r2SCAN gives MnSe2O6 (P21/c) (under uniaxial strain of +3% in the [001] direction) a distance from Se to its farthest first-shell neighbor of 1.740 angstrom and a ⟨ε⊥⟩ of -0.988 %.